First-principles data

crystal & method & remark & reaction energy for separately adsorbed reactants and products [eV] \\
\hline
reaction cyclo[CCHCCHCH]* → CHCCHCHC* on N-terminated ε-TaN(10-11) & optB88-vdW//rev-vdW-DF2 & not checked against measurements & -0.30 \\